First-principles data

| crystal | symmetry | method | result |
|---|---|---|---|
| CsF3 | R-3m | DFT-PBEsol | elastic tensor component C33 63.50 GPa; elastic tensor component C44 4.55 GPa; polycrystalline Poisson's ratio ν (Hill average) 0.323; longitudinal sound speed in the polycrystalline material 2.798 km/s; transverse sound velocity vt of the polycrystalline aggregate 1.430 km/s; Debye temperature from elastic constants 179.4 K |
| Fe3GaPb2 | P6/mmm | DFT-PBEsol | elastic tensor component C33 196.0 GPa; elastic tensor component C44 37.20 GPa; highest phonon frequency at q = 0 for the cell used in the calculation 235.7 cm^-1; largest local magnetic moment (spin contribution) 2.049 μB; polycrystalline Poisson's ratio ν (Hill average) 0.309; longitudinal sound speed in the polycrystalline material 4.060 km/s |
| RhNiCuAl3 | P4mm | DFT-PBEsol | elastic tensor component C33 243.0 GPa; elastic tensor component C44 114.5 GPa; polycrystalline Poisson's ratio ν (Hill average) 0.290; longitudinal sound speed in the polycrystalline material 6.437 km/s; transverse sound velocity vt of the polycrystalline aggregate 3.503 km/s; Debye temperature from elastic constants 500.1 K |
| TiNiSb | P4/nmm | DFT-HSE06 | elastic tensor component C33 240.6 GPa; elastic tensor component C44 37.60 GPa; polycrystalline Poisson's ratio ν (Hill average) 0.353; longitudinal sound speed in the polycrystalline material 5.067 km/s; transverse sound velocity vt of the polycrystalline aggregate 2.417 km/s; Debye temperature from elastic constants 318.6 K |
| Cd4STe3 | I-42m | DFT-PBEsol | elastic tensor component C33 56.84 GPa; elastic tensor component C44 20.84 GPa; highest phonon frequency at q = 0 for the cell used in the calculation 254.3 cm^-1; polycrystalline Poisson's ratio ν (Hill average) 0.353; longitudinal sound speed in the polycrystalline material 3.383 km/s; transverse sound velocity vt of the polycrystalline aggregate 1.611 km/s |
| NbRu2 | P63/mmc | DFT-PBEsol | elastic tensor component C33 477.6 GPa; elastic tensor component C44 56.93 GPa; intraband plasma frequency ωp (isotropic average) 6.025 eV; intraband plasma frequency ωp (E ∥ ab) 6.427 eV; Drude plasma frequency for light polarized along c 5.126 eV; product of resistivity and electron mean free path, averaged over directions 6.406 10⁻¹⁶ Ω m² |
| Rh5Cd | P4/mmm | DFT-PBEsol | elastic tensor component C33 341.7 GPa; elastic tensor component C44 124.5 GPa; polycrystalline Poisson's ratio ν (Hill average) 0.287; longitudinal sound speed in the polycrystalline material 5.682 km/s; transverse sound velocity vt of the polycrystalline aggregate 3.103 km/s; Debye temperature from elastic constants 424.6 K |
| W4Mo3 | R-3m | DFT-PBEsol | elastic tensor component C33 486.2 GPa; elastic tensor component C44 157.6 GPa; polycrystalline Poisson's ratio ν (Hill average) 0.293; longitudinal sound speed in the polycrystalline material 5.663 km/s; transverse sound velocity vt of the polycrystalline aggregate 3.063 km/s; Debye temperature from elastic constants 407.9 K |
| Ta4GeC2P | P-6m2 | DFT-PBEsol | elastic tensor component C33 366.2 GPa; elastic tensor component C44 211.1 GPa; polycrystalline Poisson's ratio ν (Hill average) 0.267; longitudinal sound speed in the polycrystalline material 5.672 km/s; transverse sound velocity vt of the polycrystalline aggregate 3.198 km/s; Debye temperature from elastic constants 443.9 K |
| HgCd4Se5 | I-4 | DFT-PBEsol | elastic tensor component C33 63.31 GPa; elastic tensor component C44 22.30 GPa; polycrystalline Poisson's ratio ν (Hill average) 0.366; longitudinal sound speed in the polycrystalline material 3.428 km/s; transverse sound velocity vt of the polycrystalline aggregate 1.574 km/s; Debye temperature from elastic constants 173.4 K |
| InAl3N2P2 | P3m1 | DFT-HSE06 | elastic tensor component C33 263.3 GPa; elastic tensor component C44 47.56 GPa; polycrystalline Poisson's ratio ν (Hill average) 0.293; empirical Vickers hardness estimate 8.130 GPa; longitudinal sound speed in the polycrystalline material 7.058 km/s; transverse sound velocity vt of the polycrystalline aggregate 3.819 km/s |
| NiAuTe | P4/nmm | DFT-PBEsol | elastic tensor component C33 190.9 GPa; elastic tensor component C44 16.02 GPa; intraband plasma frequency ωp (isotropic average) 4.779 eV; intraband plasma frequency ωp (E ∥ ab) 4.786 eV; Drude plasma frequency for light polarized along c 4.763 eV; product of resistivity and electron mean free path, averaged over directions 13.02 10⁻¹⁶ Ω m² |
| HgP2 | P63/mmc | r²SCAN+D3(BJ) | elastic tensor component C33 32.47 GPa; elastic tensor component C44 5.02 GPa; polycrystalline Poisson's ratio ν (Hill average) 0.261 |
| TiNb3S5Se3 | P3m1 | r²SCAN+rVV10 | elastic tensor component C33 47.33 GPa; elastic tensor component C44 9.38 GPa; polycrystalline Poisson's ratio ν (Hill average) 0.255 |
| ZnPtO3 | R3c | DFT-PBEsol | elastic tensor component C33 225.4 GPa; elastic tensor component C44 103.1 GPa; highest phonon frequency at q = 0 for the cell used in the calculation 619.9 cm^-1; polycrystalline Poisson's ratio ν (Hill average) 0.332; longitudinal sound speed in the polycrystalline material 5.727 km/s; transverse sound velocity vt of the polycrystalline aggregate 2.870 km/s |
| Ti4ZnInN2 | P-6m2 | DFT-PBEsol | elastic tensor component C33 259.9 GPa; elastic tensor component C44 104.0 GPa; polycrystalline Poisson's ratio ν (Hill average) 0.226; longitudinal sound speed in the polycrystalline material 6.754 km/s; transverse sound velocity vt of the polycrystalline aggregate 4.020 km/s; Debye temperature from elastic constants 558.1 K |